Calculated properties

amorphous oxide with a metal composition of In:Ga:Zn = 1:1:4, O atom (neighbours Ga at 1.84 Å (which has 3 O), Zn at 1.96 Å (4 O), In at 2.07 Å (6 O); 3.0 Å from the defect) at an O vacancy (charge 0; the missing O was bonded to 1 Ga and 2 Zn; nearest metals Zn at 1.5 Å, Ga at 1.6 Å, Zn at 1.8 Å, Zn at 3.4 Å and In at 3.6 Å), smeared by 1 eV, energy axis anchored to the peak position measured for ZnO / r2SCAN with a full core hole (remark: not checked against measurements; a learned potential made the glass) / σ_peak (O K-edge absorption, 1st of 3 peaks) 0.73 Mb / cross section at the 2nd of 3 maxima in the O K-edge NEXAFS 0.90 Mb / O K-edge XAS peak height (absolute cross section, 3rd of 3 peaks) 0.45 Mb
HP-SnPtLa, relaxed using the r2SCAN functional / r2SCAN+SOC / ⟨vF⟩ 3.99 ×10⁵ m/s
reaction Al(C2H5)Cl2* → AlCl2* + C2H5* on Al-terminated γ-TiAl(110) / RPBE//rev-vdW-DF2 (remark: this method puts whole depositions too far uphill) / ΔE_rxn (species adsorbed separately) 0.24 eV
regular O atom near the a-Al2O3/a-InGa3Zn2O8 interface, 1.9 Å into the amorphous Al2O3 from interface 1, total charge +1, reaction: O-H → H on another O, sought towards the channel's middle / DFT-r2SCAN (remark: one path at one site in one model; may include a change elsewhere in the stack; not checked against measurements) / forward energy barrier 0.99 eV / reverse reaction barrier 0.70 eV / ΔE_rxn 0.30 eV